First-principles data

1. orthorhombic scandium gold silicide (Sc₂AuSi₃) (Fmmm): r2SCAN DOS at the Fermi level (SOC included) 0.33 per eV per atom
2. Mg2TaAlB8 (P6/mmm): r2SCAN ΔEf -0.3 eV per atom